Simulation summary

Task: estimate the transition-state theory on HSE06-D3(BJ)//r²SCAN+rVV10 result for the reaction O-GaMe2* + AcOH → O-GaMe(OAc)* + CH4 (co-reactant's ligand exchange; following O-H* + GaMe3 → O-GaMe2* + CH4; the grafted Ga is bonded to one O and one OH of the surface) on α-cristobalite SiO2(101) with 4.9 single silanols per nm² (1.63 nm² cell) (remark: r2SCAN+rVV10 missed its lab check on barriers).
Answer: log10 surface reaction rate constant (s⁻¹, from the adsorbed state, 400 °C) 7.4